Computed values

| crystal | method | remark | electronic reaction energy ΔEr [eV] | Gibbs free energy of reaction at 200 °C and 1 bar partial pressure of each gas [eV] | Gibbs free energy of reaction at 300 °C and 1 bar partial pressure of each gas [eV] | Gibbs free energy of reaction at 400 °C and 1 bar partial pressure of each gas [eV] |
|---|---|---|---|---|---|---|
| the reaction Mo((CH3)3CN)2(N(CH3)2)2(g) + 3/2 CH3OH(g) → Mo(s) + 4 HCN(g) + 3/2 CO(g) + 8 CH4(g) | RPBE//rev-vdW-DF2 | this method missed its lab check, putting depositions too far uphill | 1.96 | -6.67 | -8.26 | -9.83 |
| the reaction Ru(MeCp)2(g) + 12 HCOOH(g) → Ru(s) + 24 CO(g) + 19 H2(g) | optB88-vdW//rev-vdW-DF2 | this method missed its lab check, putting depositions too far uphill | 27.41 | 2.48 | -1.68 | -5.87 |